When wurtzite GaP (space group P6₃mc) is calculated with GGA-PBEsol (remark: doubtful), the static εr is 12.3. As measured, GaP (zincblende, F-43m) has a static permittivity of 11.1 (298 K).
We ran GGA-PBE on ScInN₂ (space group R3̄m) and found that its static εr is 49.5.
We ran GGA-PBE on Ba₂SnTiO₆ (space group Fm3̄m) (+2% biaxial strain in (001), no Poisson relaxation) and found that its static εr is 62.9.
We ran GGA-PBEsol on polar orthorhombic HfO₂ (space group Pca2₁) (+1.6% strain along [010], no Poisson relaxation) and found that its static εr is 22.6. In the lab, HfO2 (orthorhombic ferroelectric, Pca21) shows a static permittivity of 30 (approximate value, polycrystalline film).
We ran GGA-PBE on wurtzite LiCl (+1.6% strain along [0001], no Poisson relaxation) and found that its static εr is 4.9. Experimentally, unstrained LiCl (NaCl structure, Fm-3m) has a static permittivity of 11.89 (300 K).
We ran r2SCAN+D3(BJ)-ATM on α-quartz SiO2 (space group P3221) and found that its static εr is 4.5. Experiment gives it a static permittivity of 4.5 (quartz, approximate).
We ran GGA-PBEsol on ZnSe (uniaxial strain ε = -2% along [111]) (remark: doubtful) and found that its static εr is 10.2. In the lab, unstrained ZnSe (F-43m) shows a static permittivity of 9.1 (unclamped).
When 3R-WS₂ is calculated with PBE+D3(BJ), the static εr is 11.8.
We ran GGA-PBE on tetragonal Sr₂MgWO₆ (-3% biaxial strain in (001), no Poisson relaxation) and found that its static εr is 17.8.
When CsO (space group Immm) (uniaxial strain ε = +1% along [001]) is calculated with GGA-PBEsol, the static εr is 7.7.
We ran r²SCAN on marcasite-type OsP2 (space group Pnnm) (+1.6% uniaxial strain along [010], other dimensions held) (remark: doubtful) and found that its static εr is 27.6.
We ran GGA-PBE on CsLiH₄SO₅ (space group Cm) (+3% biaxial strain parallel to (001)) and found that its static εr is 7.1.